First-principles data

| compound | space group | functional | result |
|---|---|---|---|
| C12H12N2O7 | P21212 | r2SCAN+rVV10 | average Bader volume of C 8.5 Å^3; average Bader volume of H 3.8 Å^3; average Bader volume of O 17.7 Å^3; average Bader volume of N 13.9 Å^3 |
| B2 Cr1 F8 In1 | C2/m, no. 12 | r2SCAN+U | average Bader volume of In 28.7 Å^3; average Bader volume of Cr 14.8 Å^3; average Bader volume of B 1.0 Å^3; average Bader volume of F 15.6 Å^3 |
| C17H19IrOS | P-1 | r2SCAN+rVV10 | average Bader volume of Ir 17.6 Å^3; average Bader volume of H 6.7 Å^3; average Bader volume of C 9.8 Å^3; average Bader volume of O 18.2 Å^3; average Bader volume of S 22.0 Å^3 |
| F6 Ga1 Na1 Pb1 | P312, no. 149 | r2SCAN | average Bader volume of Na 7.8 Å^3; average Bader volume of Pb 22.8 Å^3; average Bader volume of Ga 6.5 Å^3; average Bader volume of F 15.8 Å^3 |
| ordered Zr0.5Ti0.5As | P63mc, no. 186 | r2SCAN | average Bader volume of Zr 14.4 Å^3; average Bader volume of Ti 10.5 Å^3; average Bader volume of As 25.3 Å^3 |
| Cu4VCl6F | Cm | r2SCAN+U | average Bader volume of Cu 13.9 Å^3; average Bader volume of V 10.7 Å^3; average Bader volume of Cl 26.8 Å^3; average Bader volume of F 12.8 Å^3 |
| Ni1 Pt1 Sr1 | P63/mmc, no. 194 | r2SCAN | average Bader volume of Sr 18.3 Å^3; average Bader volume of Ni 17.7 Å^3; average Bader volume of Pt 28.8 Å^3 |
| Ba5 In1 Si2 | I4/mcm, no. 140 | r2SCAN | average Bader volume of Ba 35.5 Å^3; average Bader volume of In 67.7 Å^3; average Bader volume of Si 40.4 Å^3 |
| Pt5 Rh6 Ru1 | Immm, no. 71 | r2SCAN | average Bader volume of Ru 13.2 Å^3; average Bader volume of Rh 13.5 Å^3; average Bader volume of Pt 15.6 Å^3 |
| C22H30MgO10 | P-1 | r2SCAN+rVV10 | average Bader volume of Mg 4.6 Å^3; average Bader volume of H 6.0 Å^3; average Bader volume of C 8.2 Å^3; average Bader volume of O 17.3 Å^3 |
| Cl18 Cs2 Nb6 Sn1 | R-3, no. 148 | r2SCAN+rVV10 | average Bader volume of Cs 34.9 Å^3; average Bader volume of Sn 22.0 Å^3; average Bader volume of Nb 13.8 Å^3; average Bader volume of Cl 27.4 Å^3 |
| YAg2Sn | Pmmn | r2SCAN | average Bader volume of Y 16.8 Å^3; average Bader volume of Ag 22.4 Å^3; average Bader volume of Sn 26.9 Å^3 |
| Ga5 In2 Mg5 | C2/m, no. 12 | r2SCAN | average Bader volume of Mg 7.4 Å^3; average Bader volume of In 35.4 Å^3; average Bader volume of Ga 26.7 Å^3 |
| InSn2Bi | I4/mmm | r2SCAN+rVV10 | average Bader volume of In 26.1 Å^3; average Bader volume of Sn 29.3 Å^3; average Bader volume of Bi 32.5 Å^3 |
| Cl6 Cs2 Pu1 | P-3m1, no. 164 | r2SCAN+U | average Bader volume of Cs 38.6 Å^3; average Bader volume of Pu 17.9 Å^3; average Bader volume of Cl 33.7 Å^3 |
| Mg4Rh3Pd | I4/mmm | r2SCAN | average Bader volume of Mg 5.2 Å^3; average Bader volume of Rh 24.8 Å^3; average Bader volume of Pd 24.1 Å^3 |
| SrAgZnF6 | C2/c | r2SCAN | average Bader volume of Ag 15.6 Å^3; average Bader volume of Sr 17.9 Å^3; average Bader volume of Zn 8.6 Å^3; average Bader volume of F 15.9 Å^3 |
| Cl2 Cs5 Sb1 Se4 | Amm2, no. 38 | r2SCAN+rVV10 | average Bader volume of Cs 39.5 Å^3; average Bader volume of Sb 22.4 Å^3; average Bader volume of Se 43.4 Å^3; average Bader volume of Cl 38.6 Å^3 |
| Ca2 N3 Re1 | C2/c, no. 15 | r2SCAN | average Bader volume of Ca 12.2 Å^3; average Bader volume of Re 14.0 Å^3; average Bader volume of N 15.3 Å^3 |
| RbNa3Ga4Se6 | C2/m | r2SCAN+rVV10 | average Bader volume of Rb 24.8 Å^3; average Bader volume of Na 10.7 Å^3; average Bader volume of Ga 17.4 Å^3; average Bader volume of Se 38.2 Å^3 |
| CaCrO3 | Pnma | r2SCAN+U | average Bader volume of Ca 10.9 Å^3; average Bader volume of Cr 6.7 Å^3; average Bader volume of O 11.6 Å^3 |
| Mg23 Sn1 Y6 | Fm-3m, no. 225 | r2SCAN | average Bader volume of Y 21.6 Å^3; average Bader volume of Mg 24.6 Å^3; average Bader volume of Sn 44.4 Å^3 |
| K2 Pu1 S4 Sn1 | P2/m, no. 10 | r2SCAN+rVV10 | average Bader volume of K 21.0 Å^3; average Bader volume of Pu 19.7 Å^3; average Bader volume of Sn 21.4 Å^3; average Bader volume of S 31.9 Å^3 |
| Pt3 Rh1 Sn4 | P2/m, no. 10 | r2SCAN | average Bader volume of Rh 19.2 Å^3; average Bader volume of Pt 22.3 Å^3; average Bader volume of Sn 18.4 Å^3 |